First-principles data

| Crystal | Symmetry | Case | Functional | net magnetization [μ_B/atom] |
|---|---|---|---|---|
| RuPBr | #187 | at 1 gigapascals | HSE03 | 0.57 |
| NiCoGeSi | #99 | fixed PtNiGeSi cell | GGA-PBE | 0.09 |